1. 4H-SiC(0001), with one H on each top Si atom, etch step (*C)SiH3 + H(g) → *C• + SiH4(g) (H• breaking the last Si-C back bond, from the Si side; once the site has reacted with 2 H2), 0.98 nm² cell: RPBE//r2SCAN+rVV10 (remark: not checked against measurements; on the hexagonally stacked one of this polytype's two terraces) pre-reaction adsorption energy (negative = favorable) 0.06 eV
2. Si-O bond scission in Si(OH)3-OHf(OH)3 (Hf silicate cluster model) by aqueous F⁻, explicit solvation by 3 further H2O, 1 mol dm⁻³ etchant, associative mechanism as an alternative to the lowest route found: LC-ωPBE-D3(BJ)/SMD//B3LYP-D4 (remark: this method missed its lab check; the metal has fewer neighbors than in many solids, so may react far more easily than its film; the metal may hold too few waters; forms with a further bridge, which can be much lower, were left out) activation free energy at 25 °C (largest rise from the reactants or any earlier minimum) 59.6 kJ/mol
3. single Ru adatom on monolayer MoS2 under 1.5% of biaxial tension: r2SCAN+rVV10 shortest interatomic distance to S at the top of the lowest hopping barrier 2.19 Å, height above the topmost atom of the clean surface at the saddle point of the lowest-barrier hop 1.24 Å, Bader charge at the saddle point of the lowest-barrier hop 0.47 e, abs(m_s) of the adatom from Hirshfeld partitioning, saddle point of the lowest-barrier hop 1.64 μ_B
4. elemental rhodium [Fm-3m], Pt solute atom at an Rh lattice site, coherent TB on (111),: r2SCAN (remark: not checked against measurements) segregation energy at the site closest to the fault plane (negative = bound) 0.019 eV, minimum segregation energy among sites near the fault, negative if attractive 0.017 eV
5. non-crystalline In-Ga oxide of metal composition In:Ga = 3:1, Ga atom (bonded to 4 O at 1.81 to 1.88 Å), no defects, quench #2: LAK on r2SCAN geometries (remark: such values missed their lab check; a learned potential made the glass) NQCC C_Q for Ga-71 18.4 MHz
6. alpha-diarsenic tritelluride, carbon on the arsenic site, 4i lattice site bonded to 3 Te, mean bond length 2.67 Å, best-case growth environment, elemental-referenced chemical potentials of 0 eV (C) and -0.02 eV (As): r2SCAN+rVV10 with HSE06 band edges (remark: a lower state may be missing; not checked against measurements) formation energy (charge +1, Fermi level at VBM) 3.16 eV, formation energy (charge 0, Fermi level at VBM) 3.61 eV, formation energy (charge -1, Fermi level at VBM) 4.33 eV, formation energy (E_F = E_g/2) 3.54 eV
7. Laves phase Mg2Cu3Si: TASK (remark: not checked against measurements) ballistic-limit conductance per cross-sectional area, current crossing the (0001) plane 0.653 ×10¹⁵ S/m², ballistic-limit conductance per cross-sectional area, current crossing the (10-10) plane 0.386 ×10¹⁵ S/m², ballistic-limit conductance per cross-sectional area, current crossing the (11-20) plane 0.405 ×10¹⁵ S/m², ballistic-limit conductance per cross-sectional area, current crossing the (10-11) plane 0.476 ×10¹⁵ S/m², direction-averaged specific Sharvin conductance 0.504 ×10¹⁵ S/m²
8. SiOCH model surface of methylated a-SiO2 (2.8 Si-CH3/nm², 1.4 OH/nm²), reaction O-H* + Ru(EtCp)(dmpd) → O-Ru(EtCp)* + Hdmpd (Ru(EtCp)(dmpd) = (2,4-dimethylpentadienyl)(ethylcyclopentadienyl)ruthenium) at a full inhibitor layer of (dimethylamino)trimethylsilane (bound by SiMe3(NMe2) + H* → SiC3H9* + C2H7N; 0.7 per nm²), in-plane cell area 1.45 nm²: r2SCAN+rVV10 (remark: one patch of a glass that a learned potential made; the slab may have a lower form) H–C distance between the reacting atoms in the transition state 1.44 Å, Ru–O distance between the reacting atoms in the transition state 2.18 Å, O–H distance between the reacting atoms in the transition state 1.18 Å, transition-state Ru···C separation, minimum of 5 reacting pairs 2.13 Å, r_TS(Ru–C), longest of 5 reacting contacts 3.50 Å
9. Al substituting for Ru at the coincidence interface of RuAl(110) with Ti-terminated TiN(111), single antisite per 1.64 nm², domain-matched 13:21 in surface cells, rotated 11.3°, residual strain of 1.7% and -1.2% in the TiN: r2SCAN (remark: this method missed its lab check; an idealized interface, with no sites tried inside the TiN; the conductor would break within itself first) ΔW_sep per antisite (Rice–Wang), antisite on the RuAl fracture surface, negative if embrittling -1.02 eV, work-of-separation change per unit area with the antisite atom on the RuAl fracture surface -0.10 J/m2
10. rhodium monosilicide [Pnma]: RPBE on rescaled r2SCAN geometries (remark: not checked against measurements) bulk ballistic G/A along [001] (T = 300 K) 0.227 ×10¹⁵ S/m²
11. gas-phase fragmentation of the IrFCl⁻ anion to Cl⁻ and neutral IrF: ωB97M-V//ωB97X-D3(BJ) (remark: not checked against measurements; includes a large, rough spin-orbit shift) 0 K dissociation energy 3.24 eV
12. the gas-phase protolysis MoO2F2 + N2H4 → MoO2(NH2NH)F + HF: ωB97X-D3(BJ) bond length r(Mo–F) (reactant 1, reacting bond) 1.84 Å, Mayer bond order of the reacting Mo-F bond in the first reactant 0.82, first reactant's Hirshfeld charge on molybdenum 1.10 e, d(H–N) of the reacting bond in the second reactant 1.02 Å, H-N Mayer BO (reacting bond, reactant 2) 0.99
13. single Mo adatom at a close-packed Mo(110) step with Ag occupying half of the edge sites in alternation: RPBE (remark: the same calculation in r2SCAN+rVV10 missed its lab check on barriers; the adatom is metastable, as it's lower once it enters or rearranges the surface; the added element's arrangement is assumed) hopping activation energy on the upper side of the step, on the terrace 0.635 eV, hop barrier for an adatom attached at the step's foot, moving along the step 0.796 eV, barrier for adatom descent by rolling over the step edge, from the upper-edge site 1.934 eV, Ehrlich-Schwoebel (ES) barrier, hopping mechanism, as descent saddle minus terrace saddle 1.814 eV, descent saddle-point energy for the exchange mechanism, relative to the upper-edge adsorption site 0.474 eV, excess energy of the exchange-descent transition state over the terrace-diffusion transition state 0.354 eV
14. AlMe2(OiPr) adsorbed on bare CoSi2(111), ending in a Si-Co-Si trilayer, molecular adsorption, coverage 0.91 nm⁻²: rev-vdW-DF2 (remark: not checked against measurements; counts from the monomer, though the vapour can be largely dimers; at best metastable, as a reacted form is lower in r2SCAN+rVV10) adsorption energy, defined as E(adsorbate/surface) − E(surface) − E(free adsorbate) -2.09 eV
15. substitutional Al atom occupying the Hf site at the (011) wall between head-to-tail 90° domains in polar orthorhombic Hf0.5Zr0.5O2 (Pca21), a twin that exchanges b and c, by the operation (a,c,b), cations ordered in planes that alternate along a, charge -1, defect at (0, 0, 0) of the non-polar parent's cell, one defect per 75 Å² of wall, wall moving with oxygen staying in its cation tetrahedron: PBEsol on r2SCAN+rVV10 geometries (remark: not checked against measurements; the periodic cell distorts the wall's potential step; the wall slides freely from some places; uncorrected for its images' field, which can attract the wall) overall barrier to wall passage through the defect, lower-barrier direction 0.319 eV, highest overall energy barrier for domain-wall motion past the defect in the harder direction 0.370 eV
16. the reaction CoO(Me-amd)* → Co(Me-amd)* + O* on Co(0001), Me-amd: N,N'-dimethylacetamidinate: optB88-vdW//rev-vdW-DF2 (remark: the same calculation in rev-vdW-DF2 missed its lab check) E_a from the adsorbed reactant 0.99 eV
17. amorphous-phase InGaZnO4, O atom (bonded to 2 In, 1 Ga and 1 Zn; 3.93 Å from the defect) at an O vacancy (charge 0; the missing O was bonded to 1 In and 2 Ga; nearest metals Ga at 1.6 Å, Ga at 1.8 Å, In at 2.3 Å, Zn at 2.9 Å and Zn at 3.0 Å): LAK on r2SCAN geometries (remark: such values missed their lab check; a learned potential made the glass) ¹⁷O QCC (C_Q) 4.33 MHz
18. a-Ga-Zn-O (Ga:Zn = 5:1) containing an O_i defect, at a site where it rests at charge 0 as a peroxide ion, with O bonded to Zn at 2.05 Å, Ga at 2.11 Å, Ga at 2.34 Å, and O bonded to Ga at 1.83 Å, Fermi level at the conduction band minimum, against ½O2: HISS (remark: a learned potential made the glass; not checked against measurements, and a related check on crystals missed; one site in one model) E_f (q = 0) 1.18 eV, E_f (q = -2) -2.88 eV
19. gas-phase reaction W(C2Me2)(CO)5 → W(CO)5 + butyne, C2Me2: 2-butyne, butyne: 2-butyne: a collision-limit estimate on ωB97M(2)//PBE0-D3(BJ) (remark: not checked against measurements) upper limit of log10 k∞ (k∞ in s⁻¹) at 200 °C 2.5, upper limit of log10 k∞ (k∞ in s⁻¹) at 300 °C 5.2, upper limit of log10 k∞ (k∞ in s⁻¹) at 400 °C 7.1
20. interstitial O in a TaN(001)/a-HfO2/TaN(001) stack, interface 1, 3.3 Å on the electrode side, density per area 8.0×10¹³ cm⁻²: LAK (remark: one site in one model; includes a wider rearrangement of the stack; not checked against measurements) formation energy at the metal gate Fermi level, chemical potential from O2 molecules -1.11 eV
21. clean silicon (001) 2×1 surface under an equibiaxial in-plane strain of +3.0%, reaction Al (adatom) + Si (top layer) → Al (top layer) + Si (adatom) (incorporation of an adatom), in-plane supercell area 2.51 nm²: rev-vdW-DF2//r2SCAN+rVV10 (remark: not checked against measurements; a bare dimer is flat rather than buckled in some state; includes a rearrangement of the surface; on this stretched face a flat dimer may be lower) incorporation energy, with negative values meaning that incorporation is favored 0.00 eV
22. amorphous-phase Ga2O3, Ga atom (bonded to 5 O; 3.53 Å from the defect) at an O vacancy (charge +2; the missing O was bonded to 3 Ga; nearest metals Ga at 2.4 Å, Ga at 2.4 Å, Ga at 3.0 Å, Ga at 3.2 Å and Ga at 3.5 Å): r2SCAN (remark: such values missed their lab check; a learned potential made the glass; includes a lasting rearrangement of the glass) NQCC C_Q for Ga-71 -21.0 MHz, quadrupolar asymmetry 0.81
23. non-crystalline Ga-Zn oxide of metal composition Ga:Zn = 1:5, O atom (bonded to 1 Ga and 2 Zn; 2.93 Å from the defect) at interstitial H (charge -1; as a hydroxyl; nearest metals Ga at 2.4 Å, Zn at 2.5 Å, Zn at 2.5 Å, Zn at 2.6 Å and Zn at 3.0 Å): LAK on r2SCAN geometries (remark: such values missed their lab check; a learned potential made the glass; it may ionize in a larger cell; metals trap two of the electrons, and in HSE06 such forms are almost never as stable as charge +1; includes a lasting rearrangement of the glass) ¹⁷O QCC (C_Q) 3.59 MHz
24. two-atom system of uncharged Sc and Ag in free space, unrestricted formalism, lowest electronic state obtained: scalar-relativistic MP2 (remark: unlike r2SCAN's) net unpaired electron count at an internuclear distance of 1.8 Å 0.00, net unpaired electron count at an internuclear distance of 2 Å 0.00, net unpaired electron count at an internuclear distance of 2.2 Å 0.00, net unpaired electron count at an internuclear distance of 2.4 Å 0.00